Simulation summary

With r2SCAN meta-GGA, we obtain for the (F_O + Ga_Zr) complex in monoclinic zirconia (P2_1/c) (charge -2, on the O site with 3 Zr at 2.05 to 2.16 Å, atom: Ga with 5 O at 2.05 to 2.62 Å and 1 F at 2.34 Å, part of the defect) a Ga Bader charge q (ground state) of 0.98 e.
Calculations on the (Al_Zr + Y_Zr) complex in HZO (Pc) (polar orthorhombic phase, Hf and Zr in alternate (001) planes, charge -1, spin 1/2, about C1 symmetry, nucleus: Zr with 7 O at 2.06 to 2.25 Å, 3.6 Å from the atom with the most spin) with HSE06 hybrid DFT (remark: this charge is never the stable one; the isotropic part is numerically unsure by about 3 MHz; the isotropic part lacks core polarization) yield an A(⁹¹Zr) principal value (smallest in magnitude) of 4.03 MHz, an intermediate-magnitude principal value of the ⁹¹Zr hyperfine tensor of 4.77 MHz and an A(⁹¹Zr) principal value (largest in magnitude) of 5.00 MHz.